DFT (PBEsol) gives MnScSb2 [P-3m1] a mean atomic volume of 21.6 A^3/atom.

PBE+U predicts that Pd2Rh3Gd [P6322, no. 182] has a calculated lowest unoccupied minus highest occupied band energy on the Brillouin-zone sampling grid (can exceed the band gap, 0 if smaller than 0.1 eV) of 0.00 eV.

rVV10 gives C23H12F3NO6S4 [P-1, no. 2] (pressurized to 2 GPa) (remark: doubtful) a hole effective mass (harmonic mean over directions) of 3.932 m₀.

PBEsol+DMFT predicts that Co2NiHf3 [P-3m1, no. 164] has a largest screened d-shell local moment in the paramagnetic phase of 0.379 μ_B, a highest instantaneous on-site magnetic moment of the d electrons of 1.476 μ_B and a ratio of the quasiparticle effective mass to the band mass of 1.431.

DFT (PBEsol) gives CoPtF6 [P-31c] a net spin moment of 0.38 μB per atom.

EAM (force field) predicts that CuPt4Ti [F-43m, no. 216] has a bulk modulus K of 157 GPa.

DFT (PBEsol) predicts that NiLaCd2 [Cmcm, no. 63] has a density of electronic states g(E) within roughly 0.2 eV on either side of the Fermi level of 0.486 states/eV per atom.

r2SCAN meta-GGA predicts that UAsS [P4/nmm, no. 129] has a density of electronic states g(E) within roughly 0.2 eV on either side of the Fermi level of 0.615 states/eV per atom, a spin polarisation of the electronic states near the Fermi level of 72.80 % and a maximum spin magnetic moment on a single atom of 2.550 μ_B. In experiments on UAsS (P4/nmm), the ordered moment is 1.14 μB (for U, neutron diffraction).

r2SCAN meta-GGA gives Al4Ni2AgIr [R-3m, no. 166] a c33 of 289.8 GPa, a c44 of 58.82 GPa, a ν_VRH of 0.326, a polycrystalline longitudinal elastic wave velocity vl of 5.629 km s⁻¹, a polycrystalline shear wave velocity of 2.859 km s⁻¹ and a θD from elastic constants of 403.0 K.

vdW-DF-cx gives ordered CdSe0.75Te0.25 [Cm, no. 8] a hole effective mass (harmonic mean over directions) of 0.185 m₀.

MACE-MPA-0 (machine-learned potential) predicts that Ba7GaBi2O2 [I4/mmm] has a mean atomic volume of 35.9 A^3/atom.

HSE06 hybrid DFT predicts that CoCaS2O8 [C2/m, no. 12] (under uniaxial strain of -0.5% in the [100] direction) has a net spin moment of 0.25 μB per atom.

HSE06 hybrid DFT predicts that CuAu2PO4 [P1, no. 1] (at the lattice parameters of Au2CuAsO4) has a calculated energy band gap of 1.55 eV.

CHGNet 0.3.0 (machine-learned potential) gives GeSi5 [P-3m1] (+2% uniaxial strain along [0001], other dimensions held) (remark: without LO-TO splitting) a highest Γ-point phonon frequency of 393 cm-1.

SevenNet-0 (machine-learned potential) predicts that AgNi6Ir [P4/mmm, no. 123] has an enthalpy of formation of 0.12 eV per atom.

HSE06 hybrid DFT predicts that ZnCu2CrN [P4/mmm, no. 123] has a net spin moment of 0.61 μB per atom.

PET-MAD-S 1.6 (machine-learned potential) gives SnNiIrZr [R3m, no. 160] (+2.4% uniaxial deformation along [11-20], cell otherwise fixed) an energy relative to the unstrained structure of 5.538 meV atom⁻¹ and a uniaxial tensile stress (negative in compression) of 4.522 GPa.

DFT (PBEsol) gives Bi2LaLi2Ag [P-3m1, no. 164] an enthalpy of formation of -0.61 eV per atom.

SevenNet-0 (machine-learned potential) predicts that NiCoFe2 [P4/mmm, no. 123] has a c44 of 83.17 GPa, a ν_VRH of 0.383, a polycrystalline longitudinal elastic wave velocity vl of 5.329 km s⁻¹, a polycrystalline shear wave velocity of 2.320 km s⁻¹ and a θD from elastic constants of 346.7 K.

MACE-MPA-0 (machine-learned potential) predicts that GaInAl4P4As2 [Cm, no. 8] (under uniaxial strain of +4.5% in the [001] direction) has an energy relative to the unstrained structure of 14.15 meV atom⁻¹ and a uniaxial tensile stress (negative in compression) of 4.452 GPa.

MS-PBEl predicts that Ga2Cr5Ti [P-4m2, no. 115] (under uniaxial strain of +1.5% in the [100] direction) has a calculated energy band gap of 0.00 eV.

r2SCAN meta-GGA predicts that Cd6BeSe7 [R3, no. 146] has an enthalpy of formation of -0.76 eV per atom.

r²SCAN+D3(BJ) predicts that C18H12 [C2/c, no. 15] (pressurized to 2 GPa) has a hole effective mass (harmonic mean over directions) of 1.577 m₀.

DFT (PBEsol) gives Co2Np [Fd-3m, no. 227] (biaxial ε∥ = +2.25%, (001) plane) a density of electronic states g(E) within roughly 0.2 eV on either side of the Fermi level of 1.967 states/eV per atom, a spin polarisation of the electronic states near the Fermi level of 58.35 %, a maximum spin magnetic moment on a single atom of 2.646 μ_B, an energy relative to the unstrained structure of -23.40 meV atom⁻¹ and an average in-plane stress (tensile positive) of 4.077 GPa. In the lab, unstrained Co2Np (Laves phase, Fd-3m) shows an ordered moment of 0.5 μB (polycrystal, for Np, 5 K, field-induced ferromagnetic state above 25 kOe, neutron diffraction).